First-principles data

When the Sb-Zn pair (Sb(Sn)–Zn(Sn)) in rutile O₂Sn (charge 0, spin 1/2, about Cs symmetry, nucleus: Sn with 6 O at 2.00 to 2.13 Å, 2.13 Å from the atom with the most spin) is calculated with r²SCAN on HSE06 geometries (remark: the isotropic part lacks core polarization), the isotropic ¹¹⁹Sn hyperfine coupling constant A_iso is 154 MHz and the axial component b of the tin-119 hyperfine tensor (A∥ = A_iso + 2b) is 5.29 MHz.